Computed values

At the r2SCAN+rVV10 level, the reaction B-N + HF → B-F + H-N of one molecule with one B-N bond in sp²-bonded amorphous BN (post-reaction configuration for one typical 1.42 Å bond, original first shell of the attacked B: 3 N, of the leaving N: 3 B at 102° and 115° to the bond) (remark: the glass is a bond-switching model; the molecule splits at another bond first; the attacked bond doesn't fully break) shows a q_Bader(attacked B) of 2.36 e, a Bader charge q(N) of the leaving atom of -1.98 e, a partial charge (Bader) on the molecule's F of -0.86 e and a Bader charge on the transferred H atom of 0.44 e.